When AlY4S6 in C2, monoclinic is calculated with r²SCAN, the cell volume per atom is 22.2 Å3/atom.